Calculated properties

r²SCAN+rVV10 gives MgMoF6 in C2/m a maximum local spin moment of 1.258 μB.
PBEsol gives LiFeN in Pmn21 a unit-cell parameter a of 2.847 Å, a lattice parameter b of 4.611 Å, a c-axis length of 4.259 Å, a calculated density of 4.563 g/cm3, a mean nearest-neighbour (NN) spacing of 1.864 Å and a smallest interatomic separation of 1.797 Å.
HSE06 gives the (0 1 0) face of HfNb11 in Cmmm (20.9 Å film) a theoretical band gap of 0.00 eV.
PET-MAD-S 1.6 (machine-learned potential) gives the (10-10) face of ZrTiSn in P-62m (12.9 Å film) a surface energy γ of 1.93 J m⁻².
PBEsol gives the (0 0 1) face of CaPtSi in P213 (12.6 Å film) a surface energy γ of 1.39 J m⁻².
r²SCAN+rVV10 gives Zr4CuGa in P4/mcc a heat of formation of -0.31 eV/atom.
HSE06+D3(BJ) predicts that a neutral Sn-on-Hf antisite defect (SnHf) (next to 3 S and 3 Se) in Hf2SnS4Se2 in P3m1 (36-atom cell) has a theoretical largest energy gap near the Fermi level of 0.391 eV and a theoretical ε(lowest unoccupied) − ε(highest occupied) of 0.391 eV.
MS-B86bl predicts that the (1 1 0) face of RhCoAl2 in Fm-3m (4.1 Å film) (remark: doubtful: it includes the strain energy of another functional's geometry) has a surface energy γ of 2.33 J m⁻².
PBEsol gives Ba3Ti2O6 in I4/mmm a heat of formation of -2.94 eV/atom.
r²SCAN+SOC gives the (1 1 0) face of Hf5CN4 in I4/mmm (9.0 Å film) (remark: doubtful: it includes the strain energy of another functional's geometry) a surface energy γ of 1.66 J m⁻².
HSEsol gives LaTaO4 in I41/a a theoretical E_g (direct) of 6.418 eV.
HSE06 gives Cu2Al in P-3m1 a theoretical band gap of 0.00 eV.